Calculated properties

With r²SCAN, we obtain for C4Si (R-3m) a computed smallest direct gap of 3.400 eV. Calculations on SrAl2HfO6 (P4/mmm) (at 6 GPa) with GW (G0W0 from PBEsol) yield a computed E_g of 3.77 eV. With GGA-PBE, we obtain for Se6TiZr2 (Immm) a crystallographic density D_x of 5.672 g/cc, a mean nearest-neighbor separation of 2.739 angstrom, a lattice parameter a of 4.880 angstrom, a unit-cell edge length b of 6.611 angstrom, a c-axis lattice parameter of 12.78 angstrom and a Se-site bond length averaged over the 10 nearest neighbours of 3.090 angstrom. With revTPSS, we obtain for CHfN2W2 (P3m1) (at 12 GPa) a cell volume per atom of 10.4 A^3/atom. With GGA-PBE, we obtain for MgAuN (F-43m) a crystallographic density D_x of 8.968 g/cc, a mean nearest-neighbor separation of 2.419 angstrom, a lattice parameter a of 5.586 angstrom and an Au-site bond length averaged over the 4 nearest neighbours of 2.419 angstrom. Calculations on TiTaAl4 (Amm2) with revTPSS (remark: doubtful: it includes the strain energy of another functional's geometry) yield a formation enthalpy of -0.34 eV/atom. With GFN1-xTB (tight binding), we obtain for a sheet of PtSe2 (+1.5% biaxial strain in its plane) a strain energy E_s of 4.006 meV atom⁻¹ and an average in-plane stress σ_2D (+ tensile, − compressive) of 1.031 N/m. Calculations on ordered CdSe0.2Te0.8 (R3m) with r²SCAN yield a hole effective mass (harmonic mean over directions) of 0.215 m_0. Calculations on N3TaW2 (R32) (+3% biaxial strain in the (0001) plane) with LDA yield a DOS within ~0.2 eV of E_F of 0.488 states/eV per atom. Calculations on Al6GaP7 (Cm) with r²SCAN yield a formation enthalpy of -0.72 eV/atom. Calculations on I2LaN2Pd3 (Cc) with GGA-PBE yield a cell volume per atom of 24.2 A^3/atom. With GGA-PBE, we obtain for AlCd3 (P-6m2) a computed E_g of 0.00 eV. With rev-vdW-DF2, we obtain for TaMoSTe3 (P3m1) (-1.2% uniaxial strain along [1-100]) a DOS within ~0.2 eV of E_F of 0.616 states/eV per atom, a strain energy E_s of 1.445 meV atom⁻¹ and a longitudinal stress in uniaxial tension (+) or compression (−) of -1.505 GPa. Calculations on Eu2Os3Tl10 (P4/mbm) with PBE+U yield a formation enthalpy of 0.39 eV/atom. With RPBE, we obtain for CaSnO3 (R-3) an effective mass of electrons of 0.40 m_0. Calculations on ordered MoSe1.5Te0.5 (P3m1) with PBE+D3(BJ) yield a lattice parameter a of 3.331 angstrom, a c-axis lattice parameter of 25.92 angstrom, a crystallographic density D_x of 7.418 g/cc, a mean nearest-neighbor separation of 2.562 angstrom, a shortest bond length from Te to its first coordination sphere of 2.703 angstrom and a longest Te bond length in the first coordination shell of 2.703 angstrom.